First-principles data

1. reactant-side complex (gas-phase ligand exchange, WH₃(O)Cl + BH₃ → WH₄(O) + BH₂Cl), singlet spin state: PBE0-D3(BJ)//ωB97X-D3(BJ) (ωB97X-V for some structures) (remark: not checked against measurements) enthalpy change from the free reactants at 298 K -144.9 kJ/mol